formula; space group; functional; ΔE_f [eV atom⁻¹]; measured
CaHg2B6O12; P-1; HSE06; -2.19; -
AlBr3; P21/c; r2SCAN+rVV10; -1.23; formation enthalpy = -511 kJ/mol (298 K)
CsK2Cu3P2; R-3m; r2SCAN; -0.42; -
CuCaTeI; P3m1, #156; HSE06+D3; -1.14; -